crystal & symmetry & method & remark & result \\
\hline
SiPtO4 & Cmmm & r²SCAN & - & directionally averaged hole effective mass (harmonic mean) 1.359 mₑ \\
CsHSe & R3m & mTASK & - & directionally averaged hole effective mass (harmonic mean) 1.398 mₑ \\
Ga$_{2}$HgSe$_{2}$ & R$\bar{3}$m & PBEsol & doubtful: it relaxed to a cell whose proportions differ from the given one's by over 8% & directionally averaged hole effective mass (harmonic mean) 0.225 mₑ; shear modulus (VRH average) 11.18 GPa; Young's modulus (Voigt–Reuss–Hill average) 28.55 GPa; single-crystal elastic constant C11 70.15 GPa; single-crystal elastic constant C12 18.61 GPa \\
PdYAs & F$\bar{4}$3m & LDA & - & directionally averaged hole effective mass (harmonic mean) 0.118 mₑ; shear modulus (VRH average) 43.50 GPa; Young's modulus (Voigt–Reuss–Hill average) 115.7 GPa; single-crystal elastic constant C11 160.2 GPa; single-crystal elastic constant C12 90.16 GPa \\
HgI$_{2}$Cl & P1 & r2SCAN+D3(BJ) & doubtful & directionally averaged hole effective mass (harmonic mean) 1.853 mₑ \\
SnZnS$_{2}$ & C2/m & HSEsol & doubtful: the gap is so narrow that the bands may be inverted & directionally averaged hole effective mass (harmonic mean) 0.311 mₑ \\
HgMg3Se3Te & P3m1 & r²SCAN & - & directionally averaged hole effective mass (harmonic mean) 0.288 mₑ \\
BiCsS$_{2}$ & R3m & optB88-vdW & - & directionally averaged hole effective mass (harmonic mean) 1.454 mₑ \\
RbTlSb2S4 & C2 & SG4 & - & directionally averaged hole effective mass (harmonic mean) 0.582 mₑ \\
TlLi$_{2}$PBr$_{6}$ & R$\bar{3}$ & LDA & - & directionally averaged hole effective mass (harmonic mean) 0.371 mₑ \\
SrSnS2 & P21/m & PBEsol & - & directionally averaged hole effective mass (harmonic mean) 0.181 mₑ; shear modulus (VRH average) 24.33 GPa; Young's modulus (Voigt–Reuss–Hill average) 62.14 GPa; ν$_{VRH}$ 0.277; speed of sound (longitudinal, polycrystalline) 4.242 km/s \\
KCe2FeO6 & R-3 & PBEsol & doubtful: the gap is so narrow that the bands may be inverted & directionally averaged hole effective mass (harmonic mean) 2.651 mₑ \\
Ga$_{4}$InAgTe$_{4}$Se$_{4}$ & P$\bar{4}$2m & PBEsol & - & directionally averaged hole effective mass (harmonic mean) 0.163 mₑ; shear modulus (VRH average) 16.76 GPa; Young's modulus (Voigt–Reuss–Hill average) 43.43 GPa; single-crystal elastic constant C11 58.26 GPa; single-crystal elastic constant C12 42.15 GPa; single-crystal elastic constant C13 23.22 GPa \\
MgAl2HfO6 & R3 & r2SCAN+D3(BJ)-ATM & doubtful & directionally averaged hole effective mass (harmonic mean) 1.141 mₑ \\
ScInLi$_{2}$Se$_{3}$S & P1 & LDA & - & directionally averaged hole effective mass (harmonic mean) 1.090 mₑ \\
SiGe5N8 & Cc & r²SCAN & doubtful & directionally averaged hole effective mass (harmonic mean) 1.493 mₑ \\